{"formula": "epsilon1-Cu3Ge", "sg": "Pmmn", "case": "+3% biaxial strain in the (010) plane, other dimensions held", "xc": "DFT (r2SCAN)", "⟨d_NN⟩ [Å]": 2.612, "smallest first-neighbour distance of germanium [Å]": 2.621, "longest Ge–neighbour distance in the first coordination sphere [Å]": 2.730}
{"formula": "SnGeBi2Te5", "sg": "R3m", "case": "+2.4% uniaxial strain along [1-100], other dimensions held", "xc": "r2SCAN0", "calculated min. direct gap [eV]": 0.909}
{"formula": "Cd₅Cu", "sg": "P4/mmm", "xc": "DFT (r2SCAN)", "DOS within ~0.2 eV of E_F [states/eV per atom]": 0.354}
{"formula": "Cd₃Mg₂O₆Zn", "sg": "P1", "xc": "DFT (PBEsol)", "E_f [eV atom⁻¹]": -1.62}
{"formula": "AlGaN₅Sc₃", "sg": "I4mm", "xc": "PET-MAD-S 1.6 (machine-learned potential)", "stiffness matrix element C44 [GPa]": 180.6, "VRH Poisson's ratio": 0.188, "polycrystalline longitudinal sound velocity [km/s]": 9.351, "v_t (polycrystal) [km/s]": 5.797, "Debye temperature from elastic constants [K]": 870.5}
{"formula": "AlCd₂LiSe₄", "sg": "I4̄", "xc": "DFT (r2SCAN)", "directional harmonic mean hole mass ⟨1/m_h*⟩⁻¹ [m₀]": 0.472}
{"formula": "AlBiInO₆Sb", "sg": "R3", "case": "pressurized to 2 GPa", "xc": "DFT (r2SCAN)", "remark": "without LO-TO splitting", "highest optical phonon frequency at Γ [cm^-1]": 723}
{"formula": "AlGa₃N₃P", "sg": "R3m", "xc": "DFT (r2SCAN)", "remark": "without LO-TO splitting", "highest optical phonon frequency at Γ [cm^-1]": 603}